crystal, space group, system, theory, WF [eV]
HfNbSeSTe2, -, "bismuth atom occupying a selenium lattice site in a sheet, substitution level 1/6", DFT (PBEsol), 4.7
Sc2VN3, -, "thin film exposing the (10-10) face, film thickness ~8 Å, {211}-oriented with respect to the parent cubic axes, Lu in place of the outermost Sc", rev-vdW-DF2, 3.6
NiCu2 (010), No. 71, 7.0 Å thick layer, DFT (PBEsol), 4.9
Nb2VCN2, I4/mmm, "(001) surface, 20.0 Å film", DFT (PBEsol), 3.3